Calculated properties

HSE06 at r²SCAN's lattice gives Cl on O's site in beta-Ga2O3 in C2/m (charge +1, at a 3-fold site of O, Cs symmetry) a d_min(Cl–Ga) at the defect of 2.278 angstrom.